| formula | space group | case | functional | remark | result |
|---|---|---|---|---|---|
| AlInSc2N4 | Pmm2, no. 25 | - | r2SCAN | - | reciprocal of the direction-averaged inverse hole effective mass 0.588 m_0 |
| TiPdSi | F-43m | (110) surface, 10.3 Å film | HSE03 | doubtful: the step to a band edge, which was taken from another method's bands, may not hold here | VBM depth below vacuum 4.2 eV |
| AlScSb2 | R3m, no. 160 | - | PBE | - | effective mass of electrons 0.63 m_0 |
| O3-NaCoO2 | R-3m | (11-20) surface, 5.8 Å film | PBE+U | - | VBM depth below vacuum 3.5 eV |